{"formula": "Cu2O(100) with 5.6 bridging OH per nm² (a model of copper's native oxide), carrying the product of MoCp2H2 → MoH(C5H5)2* + H*", "case": "H2 adsorbed, surface cell area 1.43 nm², p = 10 Pa", "xc": "transition-state theory on r2SCAN+rVV10", "remark": "not checked against measurements", "log10 of the equilibrium fractional coverage by the intact molecule, ignoring reactions (250 °C)": -7.1}
{"formula": "amorphous SiO2 with 4.1 OH/nm²", "case": "reaction O-H* + RuCpEt(CO)2 → O-Ru(C5H5)(CO)2* + C2H6 (RuCpEt(CO)2 = dicarbonyl(cyclopentadienyl)(ethyl)ruthenium) at a full inhibitor layer of acetic acid (bound by AcOH + OH* → C2H3O2* + H2O; 3.4 per nm²), 1.45 nm² periodic slab model", "xc": "r2SCAN+rVV10", "remark": "a spectator ligand has slipped on or left its metal; an unconfirmed saddle; one patch of a glass that a learned potential made; the slab has a lower form", "Bader charge of the reacting O atom at the transition state [e]": -1.46, "Bader charge of the reacting H atom at the transition state [e]": 0.48, "Bader charge of the reacting Ru atom at the transition state [e]": 1.02, "Bader charge of the reacting C atom at the transition state [e]": -0.36}
{"formula": "clean Pt(111)", "case": "reaction HfCl4 → HfCl3* + Cl* at a full inhibitor layer of butylphosphonic acid (bound by BuPO3H2 → PC4H10O3* + ½ H2; 4.8 per nm²), surface cell area 1.67 nm², p = 10 Pa", "xc": "transition-state theory on rev-vdW-DF2//r2SCAN+rVV10", "remark": "not checked against measurements; from a constrained structure, not a true saddle; the final products' energy is unknown; the inhibitors move aside, over an unknown barrier; with estimated vibrations", "log10 of the net rate per site in s⁻¹, ignoring competing reactions (150 °C)": -21.6, "log10 of the net rate per site in s⁻¹, ignoring competing reactions (250 °C)": -17.5, "log10 of the net rate per site in s⁻¹, ignoring competing reactions (350 °C)": -14.7}
{"formula": "bare TiN(100) surface", "case": "reaction [C4H10O3P]* + Mo(CO)6 → [C4H10O3P]Mo(CO)5* + CO at a full inhibitor layer of butylphosphonic acid (bound by BuPO3H2 → PC4H10O3* + ½ H2; 5.6 per nm²), less one molecule per cell,, 1.78 nm² periodic slab model", "xc": "rev-vdW-DF2//r2SCAN+rVV10", "remark": "not checked against measurements; from a constrained structure, not a true saddle; its electronic state is in doubt", "activation barrier (from the adsorbed state) [eV]": 4.12}
{"formula": "bare Cu(111)", "case": "reaction [C4H9S]* + Si(OH)(OtBu)3 → OH* + [C4H9S]Si(OtBu)3 (Si(OH)(OtBu)3 = tris(tert-butoxy)(hydroxy)silane) at a full inhibitor layer of butanethiol (bound by BuSH → C4H9S* + ½ H2; 6.1 per nm²), less one molecule per cell,, 1.48 nm² cell", "xc": "optB88-vdW//r2SCAN+rVV10", "remark": "not checked against measurements; a surface atom is drawn up, over an unknown barrier; an inhibitor lifts off the surface, over an unknown barrier; from a constrained structure, not a true saddle", "transition-state energy (relative to the separated reactants) [eV]": 2.61, "activation barrier (from the adsorbed state) [eV]": 3.51}
{"formula": "hydroxylated rutile SnO2(110), with 4.7 terminal OH and 4.7 bridging OH per nm²", "case": "reaction O-[C3H9Si]* + MoO2Cl2 → O-MoO2Cl* + [C3H9Si]Cl at a full inhibitor layer of (dimethylamino)trimethylsilane (bound by SiMe3(NMe2) + H* → SiC3H9* + C2H7N; 2.3 per nm²), 1.29 nm² cell", "xc": "optB88-vdW//r2SCAN+rVV10", "remark": "not checked against measurements; an unconfirmed saddle; sensitive to the slab's thickness", "transition-state energy (relative to the separated reactants) [eV]": 1.92, "activation barrier (from the adsorbed state) [eV]": 2.32}
{"formula": "Si(100)-(2×1), with one NH2 and one H on each dimer, and every NH2 on the same side of the row", "case": "reaction N-H* + Hf(MeCp)2Me(OMe) → N-Hf(MeCp)2(OMe)* + CH4 (Hf(MeCp)2Me(OMe) = methoxo(methyl)bis(methylcyclopentadienyl)hafnium), 1.18 nm² cell, gas at 10 Pa", "xc": "transition-state theory on optB88-vdW//r2SCAN+rVV10", "remark": "r2SCAN+rVV10 missed its lab check on sticking probabilities; crowded by its periodic images", "Arrhenius activation energy of the reaction from the adsorbed state (250 °C) [eV]": 1.03, "log10 of the rate constant of the reaction from the adsorbed state in s⁻¹ (250 °C)": 1.6}
{"formula": "amorphous Si3N4 with 4.3 NH2 and 4.3 NH per nm²", "case": "reaction [C8H18O3P]* + Ru(tmm)(CO)3 → [C8H18O3P]Ru(tmm)(CO)2* + CO (Ru(tmm)(CO)3 = tricarbonyl(trimethylenemethane)ruthenium) at a full inhibitor layer of octylphosphonic acid (bound by OctPO3H2 + NH2* → PC8H18O3* + NH3; 4.3 per nm²), less one molecule per cell,, 1.16 nm² cell, gas at 10 Pa", "xc": "transition-state theory on r2SCAN+rVV10", "remark": "not checked against measurements; a lower path may exist; a structure isn't fully relaxed; energies may be too low, as the slab itself rearranged; from a constrained structure, not a true saddle; its edge-sharing tetrahedra may be unusually reactive; one patch of a glass that a learned potential made; the reference layer relaxed to a lower form; the slab has a lower form; with estimated vibrations", "Arrhenius activation energy of the reaction from the adsorbed state (250 °C) [eV]": 5.14, "log10 of the prefactor of the reaction from the adsorbed state in s⁻¹ (250 °C)": 13.5, "log10 of the rate constant of the reaction from the adsorbed state in s⁻¹ (250 °C)": -36.1, "log10 of the reaction probability per collision (250 °C)": -48.0}
{"formula": "Co native oxide surface model: wurtzite CoO(0001), 5.7 OH/nm², all bridging", "case": "reaction [C2H5O]* + Hf(NMe2)4 → NMe2* + [C2H5O]Hf(NMe2)3 (Hf(NMe2)4 = tetrakis(dimethylamido)hafnium) at a full inhibitor layer of ethanol (bound by EtOH + OH* → C2H5O* + H2O; 5.7 per nm²), 1.40 nm² periodic slab model", "xc": "optB88-vdW//r2SCAN+rVV10", "remark": "not checked against measurements; an unconfirmed saddle; this method nearly closes the oxide's gap", "transition-state energy (relative to the separated reactants) [eV]": 1.20, "activation barrier (from the adsorbed state) [eV]": 2.08}
{"formula": "amorphous HfO2 with 6.7 OH/nm²", "case": "H2O adsorbed on a full inhibitor layer of ethanethiol (bound by EtSH + OH* → C2H5S* + H2O; 3.3 per nm²), surface cell area 1.19 nm², p = 10 Pa", "xc": "transition-state theory on ωB97M-V//r2SCAN+rVV10", "remark": "r2SCAN+rVV10 missed its lab check on layers' densities and losses; one patch of a glass that a learned potential made; the reference surface relaxed to a lower form", "log10 of the equilibrium fractional coverage by the intact molecule, ignoring reactions (250 °C)": -5.4}
{"formula": "clean Ru(0001)", "case": "reaction [C8H18O3P]H* + HfCp(NMe2)3 → [C8H18O3P]Hf(C5H5)(NMe2)2* + HNMe2 (HfCp(NMe2)3 = (cyclopentadienyl)tris(dimethylamido)hafnium) at a full inhibitor layer of octylphosphonic acid (bound by OctPO3H2 → PC8H18O3* + ½ H2; 5.7 per nm²), surface cell area 1.57 nm², p = 10 Pa", "xc": "transition-state theory on r2SCAN+rVV10", "remark": "not checked against measurements; a lower path may exist; a structure isn't fully relaxed; an inhibitor lifts off the surface, over an unknown barrier; from a constrained structure, not a true saddle; the final products' energy is unknown; with estimated vibrations", "log10 of the net rate per site in s⁻¹, ignoring competing reactions (150 °C)": -128.2, "log10 of the net rate per site in s⁻¹, ignoring competing reactions (250 °C)": -105.1, "log10 of the net rate per site in s⁻¹, ignoring competing reactions (350 °C)": -89.3}
{"formula": "bare Si(100) in the p(2×2) buckled-dimer reconstruction relative to OH-terminated amorphous HfO2 (6.7 groups/nm²)", "case": "initial uptake of Si2H6 with no inhibitor, precursor partial pressure 10 Pa", "xc": "transition-state theory on rev-vdW-DF2//r2SCAN+rVV10 (no better than guessing on published processes)", "remark": "this method missed its lab check on sticking probabilities; first steps on ideal surfaces, not a film's selectivity; one patch of a glass that a learned potential made; this approach missed its lab check on selectivity", "log10 of the uptake rate on bare Si over that on HfO2 (400 °C)": 4.1}
{"formula": "amorphous MoO3 with 4.1 OH per nm² (a model of molybdenum's native oxide)", "case": "reaction Ru(EtCp)(dmpd) → RuC14H20* (in which its Ru-C bond parts; Ru(EtCp)(dmpd) = (2,4-dimethylpentadienyl)(ethylcyclopentadienyl)ruthenium), 1.46 nm² cell", "xc": "rev-vdW-DF2//r2SCAN+rVV10", "remark": "r2SCAN+rVV10 missed its lab check on barriers; a spin crossing wasn't calculated; an approximate top, which may be no true saddle; an electron probably moves on adsorption; its electronic state is in doubt; one patch of a glass that a learned potential made; the adsorbed molecule is an ion; the path was followed in a higher electronic state", "activation barrier (from the adsorbed state) [eV]": 0.74}
{"formula": "amorphous WO3 with 4.1 OH/nm² (model of the native oxide on W)", "case": "reaction MoCl5 → MoCl4* + Cl* at a full inhibitor layer of 3-hexyne (bound by hexyne + H* → C6H11*; 2.7 per nm²), 1.46 nm² periodic slab model", "xc": "optB88-vdW//r2SCAN+rVV10", "remark": "not checked against measurements; one patch of a glass that a learned potential made", "reaction energy (from the separated reactants to the adsorbed products) [eV]": -1.06}
{"formula": "clean W(110)", "case": "MoF6 adsorbed on a full inhibitor layer of aniline (bound by aniline → C6H6N* + ½ H2; 2.7 per nm²), 1.48 nm² periodic slab model", "xc": "r2SCAN+rVV10", "shortest distance from the molecule's F to an inhibitor's H [Å]": 2.01, "shortest distance from the molecule's F to the surface's W [Å]": 2.30, "height of the precursor's Mo above the undisturbed layer's top heavy atom [Å]": -0.6, "net Bader charge of the adsorbed molecule [e]": -1.47}
{"formula": "H-terminated Si0.5Ge0.5(100)-(2×1) (one H per dimer atom)", "case": "reaction Si-H* + Si3H8 → Si-SiH(SiH3)2* + H2, surface cell area 1.22 nm², p = 10 Pa", "xc": "transition-state theory on r2SCAN+rVV10", "remark": "this method missed its lab check on sticking probabilities; one random arrangement of the alloy; with estimated vibrations", "log10 of the prefactor of the reaction from the adsorbed state in s⁻¹ (250 °C)": 13.0, "log10 of the rate constant of the reaction from the adsorbed state in s⁻¹ (250 °C)": -7.8}